Computed values

PBEsol gives BaLaNS (Pca21) a m_e* of 0.61 m_e.
HSE06 gives tetragonal titanium phosphide (TiP) (I4₁md) a calculated bandgap energy of 0.00 eV.
PBEsol gives NiMoF6 (R-3) (+1.2% uniaxial strain along [0001]) a magnetic moment of 0.00 μB per atom.
r2SCAN gives Cs3RbSn4Bi4 (Cm) (-4.5% uniaxial strain along [001], other dimensions held) an E(ε) − E(0) of 10.93 meV per atom and a uniaxial stress (tension positive) of -1.789 GPa.
PBEsol predicts that orthorhombic Ag₂CaGeS₂Se₂ (Fmm2) has a calculated bandgap energy of 0.91 eV.
HSE06 gives rhombohedral SnGe₁₂Si (R3m) (at p = 8 GPa) a calculated bandgap energy of 0.42 eV.
EAM (force field) gives tetragonal Co-Pt-Ni compound Co₄Pt₅Ni (P4/mmm) (at p = 1.5 GPa) a mean atomic volume of 12.7 A^3/atom.
HSE06 gives monoclinic calcium indium germanide (Ca₃In₂Ge₄) (C2/m) a calculated bandgap energy of 0.00 eV.